Calculated properties

| Formula | Space group | System | Functional | Result | measured |
|---|---|---|---|---|---|
| CsLi2TlCl4 | P-4m2 | - | r2SCAN with spin-orbit coupling | valley splitting of the valence edge in r2SCAN 16 meV | - |
| AlB2-type TiB2 | P6/mmm | - | r2SCAN, quasi-harmonic to first order | mean linear thermal expansion at 300 K by r2SCAN 5.0 10⁻⁶/K; mean linear thermal expansion from 300 to 1000 K by r2SCAN 7.1 10⁻⁶/K; mean Grüneisen parameter at 300 K by r2SCAN 1.32 | linear thermal expansion coefficient = 8.1 10⁻⁶/K (298 to 1573 K) |
| Al₂CO | R3̄m, #166 | - | HSE06, on the structure from r2SCAN | electronic permittivity in HSE06 5.32 | - |
| ordered InTe₀.₅Se₀.₅ | R3m, #160 | - | DFT-r2SCAN | electron mass in the lightest direction 0.109 mₑ; electron mass in the heaviest direction 0.157 mₑ; density-of-states mass of the electrons 0.131 mₑ; electrons' distance to the next band at their edge 1.97 eV; hole mass in the lightest direction 0.13 mₑ; hole mass in the heaviest direction 1.736 mₑ | - |
| CaAlBS₄ | I4̄, #82 | - | DFT-r2SCAN | density 2.49 g/cm³ | - |
| Ti6PdSb | Pm-3 | - | DFT-r2SCAN | formation energy -0.39 eV per atom | - |
| NaZn₂ScO₄ | R3̄m, #166 | temperature: 300, carriers: electrons, doping: 19 | AMSET in r2SCAN | mobility of electrons at 300 K by AMSET 145 cm²/(V s); Seebeck coefficient with 10¹⁹ electrons per cm³ at 300 K by AMSET -138 μV/K | - |
| NdPt₆B₂ | P6/mmm, #191 | - | r2SCAN+rVV10 | density 14.94 g/cm³; energy above competing phases -56 meV/atom; states at Fermi level 0.31 per eV per atom | - |
| Sm2Hf2O7 | Fd-3m | - | DFT-r2SCAN | formation energy -3.83 eV per atom | - |
| TiZn7 | Fm-3m | - | DFT-r2SCAN | magnetic moment 0.00 μB per atom | - |
| PdBr₂ | Pnnm, #58 | - | HSE06+D3 | magnetic moment 0.00 μB per atom | - |
| double perovskite Cs₂NaBiF₆ | - | - | DFT-r2SCAN | formation energy -2.86 eV per atom | - |